Calculated properties

[DFT-r2SCAN] InGaZnO4 in the amorphous state, O atom (neighbours Ga at 1.90 Å (which has 3 O), Ga at 1.94 Å (4 O), Zn at 2.12 Å (3 O), In at 2.27 Å (6 O); 2.58 Å from the defect) at an O vacancy holding two H (charge 0; as two H on metals; the missing O was bonded to 2 Ga and 1 Zn; nearest metals Ga at 1.7 Å, Ga at 1.9 Å, Zn at 2.0 Å, Zn at 3.8 Å and In at 3.9 Å) (remark: not checked against measurements; a learned potential made the glass; with the core hole its sign may differ): initial-state O 1s binding-energy shift (relative to its element's mean in the defect-free film) = 0.64 eV, initial-state O 1s binding-energy shift (relative to the same atom without the defect) = 0.31 eV